DFT results

- hydrogenated amorphous silicon nitride (SiN:H) with 20% H (modelled as Si44N62H26), reaction Si-H + HF → Si-F + H2 of one molecule with one Si-H bond, at one 1.47 Å bond picked as typical, with the attacked Si bonded to H at 1.47, N at 1.74, N at 1.75 and N at 1.77 Å, and the leaving H to 1 Si: r2SCAN+rVV10 (remark: the glass is a bond-switching model) calculated Eg(Γ) before the molecule arrives 4.20 eV, calculated zone-center band gap of the supercell with the intact molecule next to the reaction site 4.21 eV, calculated E_LUMO − E_HOMO at Γ for the TS cell 4.13 eV, calculated product-state energy gap of the cell at the Gamma point 4.22 eV
- neutral Ti atom interacting with a neutral Ni atom in vacuum, most stable electronic state found: scalar-relativistic r2SCAN ΔE from the lowest to the next-lowest electronic configuration found at R = 0.2 Å 0.39 eV, ΔE from the lowest to the next-lowest electronic configuration found at R = 0.25 Å 0.42 eV, ΔE from the lowest to the next-lowest electronic configuration found at R = 0.3 Å 0.37 eV, ΔE from the lowest to the next-lowest electronic configuration found at R = 0.35 Å 0.23 eV, ΔE from the lowest to the next-lowest electronic configuration found at R = 0.45 Å 0.66 eV, ΔE from the lowest to the next-lowest electronic configuration found at R = 0.8 Å 0.46 eV
- aminated monoclinic HfO2(001) slab (bridging NH2: 3.8 nm⁻², bridging OH: 3.8 nm⁻²) with 5.7 HCl nm⁻² adsorbed, A = 1.05 nm² per surface cell: r2SCAN+rVV10 (remark: a rebuilt layer, which a real surface needn't reach; the starting surface has a lower form) number of broken back bonds per cell 5
- glassy TiO2, reaction Ti-O + H2 → Ti-H + H-O of one molecule with one Ti-O bond, 3-bond average, typical sites: rev-vdW-DF2 on r2SCAN+rVV10 geometries (remark: barely checked against measurements; a learned potential made the glass; probably about 0.2 eV too low, to judge by coupled cluster on molecules; the search is unsure in glasses with a metal; reducing the cations instead may be far more favourable; at some sites the attacked bond doesn't fully break; at some sites it includes a lasting rearrangement of the glass) relative TS energy ΔETS (w.r.t. the gas-phase reactant and guest-free glass) 2.12 eV
- gas-phase dissociative ionization e⁻ + MeSH → CH2SH⁺ + H + 2 e⁻, parent molecule: methanethiol: ωB97M-V//ωB97X-D3(BJ) (remark: not checked against measurements) minimum energy thermochemically required for the reaction at 0 K 11.52 eV
- clean (110) facet of W, tetrakis(dimethylamido)hafnium adsorbed on a full inhibitor layer of benzotriazole (bound by benzotriazole → C6H5N3*; 2.0 per nm²), slab cell with a surface area of 1.48 nm²: r2SCAN+rVV10 (remark: not checked against measurements) adsorption energy of the intact molecule, negative when bound -1.12 eV
- methylated amorphous SiO2 (a model of SiOCH), with 2.8 Si-CH3 and 1.4 OH per nm², reaction C2H3O2* + H2O → AcOH + OH* at a full inhibitor layer of acetic acid (bound by AcOH + OH* → C2H3O2* + H2O; 0.7 per nm²), 1.45 nm² cell: rev-vdW-DF2//r2SCAN+rVV10 (remark: r2SCAN+rVV10 missed its lab check on layers' densities and losses; one patch of a glass that a learned potential made; the slab may have a lower form) activation barrier from the adsorbed state 0.46 eV, ΔETS (vs. separated reactants) -0.02 eV, reaction energy from the separated reactants to the adsorbed products -0.44 eV, reaction energy from the separated reactants to the separated products -0.05 eV, byproduct desorption energy, E_des 0.39 eV
- a (001) superlattice of anatase TiO2 and SiO2, 2 and 2 cation planes in turn, stress-free, space group P21/m, the ideal anatase cell's axes a ≤ b, single domain at 0 K and fixed strain: r2SCAN+rVV10 with PBEsol's Born charges and ε∞ (remark: this method missed its lab check) Tr(ε_static)/3 14.2, ε⊥(ω = 0) normal to the layers 10.6, static relative permittivity along the a axis 16.6, static permittivity in the b direction 15.4, total (ionic + electronic) dielectric constant in the c direction 10.7
- bare β-Si3N4(0001), C atom (in C3H8N; bonded to 3 H and N) of the adsorbed product of the step Hf(NEtMe)4 → Hf(NEtMe)3* + NEtMe*, coverage 0.67 per nm²: HSE06 ΔSCF on r2SCAN+rVV10 geometries (remark: its lab check passed, but had no case like this; the surface is metastable, as it has a lower form; the product may have lower forms) C 1s binding energy (referenced to the vacuum level of the adsorbate-free surface, calibrated to one measured line) 290.41 eV
- rs-GaN with 50 cation% Sc, stress-free, Ga24Sc24N48 SQS supercell, one configuration: DFT-r2SCAN (remark: the same calculation in r2SCAN+rVV10 missed its lab check) relative energy (wurtzite phase = 0) 190.6 meV per formula unit
- amorphous In-Ga-Zn oxide (In:Ga:Zn = 2:1:1), O atom (bonded to 1 In, 1 Ga and 2 Zn; 2.87 Å from the defect) at an O vacancy holding two H (charge +2; as one H on metal and a hydroxyl; the missing O was bonded to 1 In, 1 Ga and 1 Zn; nearest metals Ga at 1.8 Å, Zn at 2.1 Å, In at 2.1 Å, Ga at 3.0 Å and Zn at 3.6 Å): DFT-r2SCAN (remark: not checked against measurements; a learned potential made the glass; includes a lasting rearrangement of the glass; without the cell's charged background, about 0.2 eV higher per unit of positive charge; with the core hole its sign may differ) initial-state contribution to the O 1s binding energy shift from the average over O atoms in the defect-free film 0.57 eV, initial-state O 1s core-level shift (CLS) from the same atom's binding energy in the pristine structure 0.27 eV
- amorphous oxide with a metal composition of In:Ga:Zn = 5:1:3, O atom (bonded to 3 In and 1 Zn at 1.95 to 2.21 Å), defect-free, melt-quenched sample 1: DFT-r2SCAN (remark: such values missed their lab check; a learned potential made the glass; the sign means little, as η is near 1) ¹⁷O quadrupolar coupling constant C_Q 1.82 MHz, asymmetry parameter of the nuclear quadrupole interaction 0.99
- reaction Mo(N(CH3)2)4* + H* → Mo(N(CH3)2)3* + HN(CH3)2* on Si-terminated tetragonal MoSi2(112): harmonic transition-state theory on optB88-vdW//rev-vdW-DF2 (remark: the same calculation in rev-vdW-DF2 missed its lab check on barriers; the path may rise further; only an estimate, as no saddle converged) log10(kf/s⁻¹) at 200 °C, per site at unit coverages 2.1, log10(kf/s⁻¹) at 300 °C, per site at unit coverages 3.6, log10(kf/s⁻¹) at 400 °C, per site at unit coverages 4.6, base-10 logarithm of the per-site reverse rate constant in s⁻¹ at 300 °C and unit coverages -20.4
- amorphous In-Ga oxide (In:Ga = 1:5), O atom (neighbours Ga at 1.89 Å (which has 3 O), Ga at 1.91 Å (4 O), Ga at 2.04 Å (5 O); 2.72 Å from the defect) at an O vacancy holding one H (charge 0; as H on metal; the missing O was bonded to 3 Ga; nearest metals Ga at 1.8 Å, Ga at 2.0 Å, Ga at 2.7 Å, Ga at 3.1 Å and Ga at 3.4 Å): LAK on r2SCAN geometries (remark: a learned potential made the glass; this form is never the stable one in HSE06) s-projected atomic spin population (PAW sphere) 0.010 electrons, p-projected spin density integrated over the atomic PAW sphere 0.061 electrons
- the aqueous cleavage of the Si-Ge bond of Si(GeH3)(OH)2-GeH3 (a cluster model of SiGe) by HF2⁻, 3 further explicit waters, etchant at 1 mol/L, associative path: PBE0-D3(BJ)/SMD//B3LYP-D4 (remark: this method missed its lab check; ωB97M-V's barriers for Ge and SiGe are far above those from measured etch rates) activation free energy at 25 °C (largest rise from the reactants or any earlier minimum) 56.3 kJ/mol, log10 of the reaction rate per bond in 1/s from the Eyring equation at 25 °C with 1 M etchant 2.9
- wurtzite Al0.75Sc0.25N with Y on 16.7% of the cation sites, (0001) film at +2% biaxial strain, one quasi-random Al28Sc12Y8N48 cell: r2SCAN+rVV10 cell volume normalized per cation site 24.90 Å³, c/a 1.439, mean u parameter 0.4132, average in-plane stress (positive = tensile, negative = compressive) 4.4 GPa
- gas-phase reaction WOBr4 → WOBr3 + Br: PBE0-D3(BJ) (remark: not checked against measurements) ΔH_298K of reaction 208.7 kJ/mol, entropy change of the reaction at 298 K and 1 bar 158 J/(mol K)
- hydroxylated rutile SnO2(110), with 4.7 terminal OH and 4.7 bridging OH per nm², after adsorbing 1.6 HCl per nm², removal of one surface atom as H2O(g), A = 1.29 nm² per surface cell: RPBE//r2SCAN+rVV10 (remark: not checked against measurements; an upper bound; sensitive to the slab's thickness) ΔE_rem (minimum over sites found, any ligands supplied by the surface) 0.48 eV
- Pt vacancy on the Pt termination of I4/mmm-phase Pt2Si(101), without reconstruction, thermodynamically most stable termination: DFT-PBEsol (remark: the same calculation in r2SCAN missed its lab check on pure metals' adatoms; this ideal face wouldn't be stable in equilibrium) migration energy barrier in the [010] direction 1.07 eV, hopping barrier across [010] 1.18 eV
- H–O bond cleavage in adsorbed OH, leaving H* and O*, on RuAl(100) with Al termination: harmonic transition-state theory on r2SCAN+rVV10//rev-vdW-DF2 (remark: the same calculation in rev-vdW-DF2 missed its lab check on barriers) log10 k_fwd (s⁻¹) at 200 °C 3.5, log10 k_fwd (s⁻¹) at 300 °C 5.1, log10 k_fwd (s⁻¹) at 400 °C 6.2, base-10 logarithm of the per-site reverse rate constant in s⁻¹ at 300 °C and unit coverages 6.6
- single hydrogen atom at an oxygen vacancy site in amorphous In-Sn-Zn oxide, cation ratio In:Sn:Zn = 3:1:2: DD-PBE0 (remark: a learned potential made the glass; not checked against measurements; in r2SCAN it would probably ionise first at some sites) standard deviation among sites of the lowest single-hop barrier for hydrogen hopping from a metal to a hydroxyl, charge state +1 0.57 eV, σ of the lowest single-hop Em over sites (H transfer from metal to metal, charge +1) 0.75 eV
- gas-phase dissociative electron attachment e⁻ + HfCpBr2 → HfCpBr⁻ + Br: B2GP-PLYP-D3(BJ)//ωB97X-D3(BJ) (remark: not checked against measurements) minimum energy thermochemically required for the reaction at 0 K 3.92 eV
- gas-phase addition of SiH4 to MoO2F2 to form MoO(SiH3)(OH)F2: PBE0-D3(BJ)//ωB97X-D3(BJ) (remark: not checked against measurements) enthalpy of the singlet transition state relative to the separated reactants at 298 K 148.0 kJ/mol
- insertion reaction MoO2Cl2 + SiF2 → MoO2(SiClF2)Cl in the gas phase: transition-state theory with Eckart tunneling on PBE0-D3(BJ)//ωB97X-D3(BJ) (remark: the same calculation in ωB97M-V missed its lab check on rates; a lower saddle may exist; may be far slower at low pressure) log10 of the high-pressure-limit rate constant (cm³ molecule⁻¹ s⁻¹) at 100 °C -14.1, log10 of the high-pressure-limit rate constant (cm³ molecule⁻¹ s⁻¹) at 200 °C -14.2, log10 of the high-pressure-limit rate constant (cm³ molecule⁻¹ s⁻¹) at 300 °C -14.3, log10 of the high-pressure-limit rate constant (cm³ molecule⁻¹ s⁻¹) at 400 °C -14.3